| Crystal | Case | Functional | Remark | Result |
|---|---|---|---|---|
| amorphous HfO2 with 6.7 OH per nm² | reaction [C8H11O2Si]* + HfCp(NMe2)3 → NMe2* + [C8H11O2Si]Hf(C5H5)(NMe2)2* (HfCp(NMe2)3 = (cyclopentadienyl)tris(dimethylamido)hafnium) at a full inhibitor layer of trimethoxy(phenyl)silane (bound by SiPh(OMe)3 + H* → SiC8H11O2* + CH4O; 2.5 per nm²), 1.19 nm² cell, gas at 10 Pa | transition-state theory on HSE06-D3(BJ)//r²SCAN+rVV10 | not checked against measurements; from a constrained structure, not a true saddle; one patch of a glass that a learned potential made; the final products' energy is unknown; with estimated vibrations | log10(r_net / s⁻¹) per site at 150 °C, competing reactions neglected -48.5; log10(r_net / s⁻¹) per site at 250 °C, competing reactions neglected -40.6; log10(r_net / s⁻¹) per site at 350 °C, competing reactions neglected -35.3 |
| TiN(111) capped with a complete NH layer in place of the next N layer | bis(cyclopentadienyl)ruthenium adsorbed, 0.93 nm² cell, gas at 10 Pa | transition-state theory on rev-vdW-DF2//r²SCAN+rVV10 | not checked against measurements | log₁₀ of the equilibrium fractional surface coverage of the undissociated molecule at 250 °C, reactions excluded -8.3 |
| disordered RuO2 layer on Ru(0001), with 3.8 OH per nm² (a model of ruthenium's native oxide) | reaction O-H* + Ta(NMe2)5 → O-Ta(NMe2)4* + HNMe2 (Ta(NMe2)5 = pentakis(dimethylamido)tantalum), 1.57 nm² cell, gas at 10 Pa | transition-state theory on r²SCAN+rVV10 | this method missed its lab check on sticking probabilities; a structure isn't fully relaxed; one patch of a glass that a learned potential made | log kb (base 10, backward reaction, s⁻¹) at 250 °C 10.6; log10 of the reactive sticking coefficient at 250 °C 0.0 |
| clean Ru(0001) | tricarbonyl(trimethylenemethane)ruthenium adsorbed on a full inhibitor layer of phenylphosphonic acid (bound by PhPO3H2 → PC6H6O3* + ½ H2; 1.9 per nm²), 1.57 nm² cell, gas at 10 Pa | transition-state theory on optB88-vdW//r²SCAN+rVV10 | not checked against measurements; with estimated vibrations | log₁₀ of the equilibrium fractional surface coverage of the undissociated molecule at 250 °C, reactions excluded -7.2 |
| clean W(110) | tetrakis(dimethylamido)hafnium adsorbed on a full inhibitor layer of tris(dimethylamino)(methyl)silane (bound by SiMe(NMe2)3 → SiC5H15N2* + C2H6N*; 1.3 per nm²), less one molecule per cell,, 1.48 nm² cell | r²SCAN+rVV10 | not checked against measurements | molecular ΔE_ads (negative for binding) -2.25 eV |
| hydrogen-passivated Si0.5Ge0.5(100)-(2×1) surface with a single H on every dimer atom | reaction Ge-H* + SiCl4 → Ge-SiCl3* + HCl, 1.22 nm² cell | optB88-vdW//r²SCAN+rVV10 | r2SCAN+rVV10 missed its lab check on barriers; one random arrangement of the alloy; other bonds change too | activation energy Ea referenced to the adsorbed state 1.68 eV; transition-state energy referenced to the reactants at infinite separation 1.25 eV |
| amorphous Si3N4 with 4.3×10¹⁴ cm⁻² NH2 and 4.3×10¹⁴ cm⁻² NH | reaction N-[C6H12BO2]* + Ru(EtCp)2 → N-Ru(EtCp)* + [C6H12BO2]EtCp (Ru(EtCp)2 = bis(ethylcyclopentadienyl)ruthenium) at a full inhibitor layer of pinacolborane (bound by HBpin + H* → BC6H12O2* + H2; 1.7 per nm²), less one molecule per cell,, 1.16 nm² cell | HSE06-D3(BJ)//r²SCAN+rVV10 | not checked against measurements; from a constrained structure, not a true saddle; its edge-sharing tetrahedra may be unusually reactive; one patch of a glass that a learned potential made; the slab has a lower form | transition-state energy referenced to the reactants at infinite separation 5.27 eV; activation energy Ea referenced to the adsorbed state 6.52 eV |
| silicon (100) surface, 2×1 dimer reconstruction, with one chlorine atom on each dimer atom | reaction Ru(PhEt)(Et-chd) → Ru(PhEt)* + Et-chd (Ru(PhEt)(Et-chd) = (1-ethyl-1,4-cyclohexadiene)(ethylbenzene)ruthenium), 1.18 nm² cell, gas at 10 Pa | transition-state theory on optB88-vdW//r²SCAN+rVV10 | r2SCAN+rVV10 missed its lab check on sticking probabilities; a lower path may exist; a spin crossing wasn't calculated; crowded by its periodic images | log kb (base 10, backward reaction, s⁻¹) at 250 °C 7.6; log10 of the reactive sticking coefficient at 250 °C -15.1 |
| clean Cu(111) | tricarbonyl(1,3-cyclohexadiene)ruthenium adsorbed on a full inhibitor layer of acetic acid (bound by AcOH → C2H3O2* + ½ H2; 6.7 per nm²), less one molecule per cell,, 1.48 nm² cell | r²SCAN+rVV10 | - | minimum C(molecule)–H(inhibitor) distance 2.57 angstrom; height of the precursor Ru atom above the topmost heavy atom of the undisturbed layer 2.8 angstrom; net molecular charge in the adsorbed state (Bader partitioning) 0.00 e |
| a-Si2N2O surface with 1.7 NH2 nm⁻², 3.4 OH nm⁻² and 3.4 NH nm⁻² | reaction N-H* + Hf(OtBu)4 → N-Hf(OtBu)3* + tBuOH (Hf(OtBu)4 = tetrakis(tert-butoxo)hafnium), 1.18 nm² cell | optB88-vdW//r²SCAN+rVV10 | not checked against measurements; its edge-sharing tetrahedra may be unusually reactive; one patch of a glass that a learned potential made; the slab has a lower form | final-state energy with products adsorbed, relative to reactants at infinite separation -1.39 eV; reaction energy from the separated reactants to the separated products -0.30 eV; overall energy change from isolated reactants to isolated products (with annealing of the surface) -0.48 eV; desorption energy of the gaseous by-product 1.09 eV |
| clean Mo(110) | reaction Ta(NtBu)(NMe2)3 → C10H26N4Ta* + H* (by C-H scission; Ta(NtBu)(NMe2)3 = (tert-butylimido)tris(dimethylamido)tantalum) at a full inhibitor layer of (dimethylamino)trimethylsilane (bound by SiMe3(NMe2) → SiC5H14N* + ½ H2; 2.0 per nm²), 1.54 nm² cell, gas at 10 Pa | transition-state theory on optB88-vdW//r²SCAN+rVV10 | not checked against measurements; a product has no bond to the surface, and might desorb; assumes that the H is carried off; with estimated vibrations | log10(r_net / s⁻¹) per site at 150 °C, competing reactions neglected -11.8; log10(r_net / s⁻¹) per site at 250 °C, competing reactions neglected -10.8; log10(r_net / s⁻¹) per site at 350 °C, competing reactions neglected -10.0 |
| amorphous SiO2 with 4.1 OH per nm² | reaction C4H11O2Si* + H2O → C4H12O3Si + H* at a full inhibitor layer of butyltrihydroxysilane (bound by Si(nBu)(OH)3 + H* → SiC4H11O2* + H2O; 2.8 per nm²), 1.45 nm² cell | HSE06-D3(BJ)//r²SCAN+rVV10 | r2SCAN+rVV10 missed its lab check on layers' densities and losses; one patch of a glass that a learned potential made; the slab has a lower form | activation energy Ea referenced to the adsorbed state 1.71 eV; transition-state energy referenced to the reactants at infinite separation 0.96 eV; final-state energy with products adsorbed, relative to reactants at infinite separation -0.06 eV; reaction energy from the separated reactants to the separated products 1.23 eV; desorption energy of the gaseous by-product 1.29 eV |
| a-Al2O3 with an OH site density of 7.2 sites/nm² | reaction [C2H5O]* + MoF6 → F* + [C2H5O]MoF5 at a full inhibitor layer of ethanol (bound by EtOH + OH* → C2H5O* + H2O; 5.4 per nm²), less one molecule per cell,, 1.11 nm² cell, gas at 10 Pa | transition-state theory on HSE06-D3(BJ)//r²SCAN+rVV10 | not checked against measurements; from a constrained structure, not a true saddle; one patch of a glass that a learned potential made; the slab has a lower form; with estimated vibrations | log10(r_net / s⁻¹) per site at 250 °C, competing reactions neglected 0.6; log10(r_net / s⁻¹) per site at 400 °C, competing reactions neglected 0.1; log10(r_net / s⁻¹) per site at 550 °C, competing reactions neglected -0.1 |
| amorphous MoO3 with 4.1 OH per nm² (a model of molybdenum's native oxide), carrying the product of Mo(MeCp)(CO)2(NO) → Mo(MeCp)(CO)(NO)* + CO | reaction Mo(MeCp)(CO)(NO)* + H2 → MoH(MeCp)(CO)(NO)* + H* (with that H on an atom that held the fragment, with further changes of bonds), 1.46 nm² cell, gas at 10 Pa | transition-state theory on HSE06-D3(BJ)//r²SCAN+rVV10 | not checked against measurements; a spin crossing wasn't calculated; its electronic state is in doubt; one patch of a glass that a learned potential made; other bonds change too; the precursor's own reaction is doubtful | log kb (base 10, backward reaction, s⁻¹) at 250 °C -2.7 |
| clean c-TaN(100), distorted | HfCl4 adsorbed on a full inhibitor layer of 3-hexyne (bound by hexyne → C6H9* + ½ H2; 3.2 per nm²), less one molecule per cell,, 1.54 nm² cell | r²SCAN+rVV10 | not checked against measurements; includes a rearrangement of the surface; it binds more strongly between the inhibitors; its electronic state is in doubt; the ideal slab's distortion is peculiar to this cell | molecular ΔE_ads (negative for binding) -1.23 eV |
| germanium (100) surface, 2×1 dimer reconstruction, with one hydrogen atom on each dimer atom | reaction MoF6 → MoF5* + F*, 1.28 nm² cell | rev-vdW-DF2//r²SCAN+rVV10 | r2SCAN+rVV10 missed its lab check on barriers; a structure isn't fully relaxed; its electronic state is in doubt | transition-state energy referenced to the reactants at infinite separation 1.16 eV |